Computed values

U2Ni2In (P4/mbm) was studied in r2SCAN meta-GGA, where its density of states within about 0.2 eV of the Fermi level equals 1.333 states/eV per atom, its spin polarisation near the Fermi level equals 39.72 % and its largest spin moment on one atom equals 2.007 μB.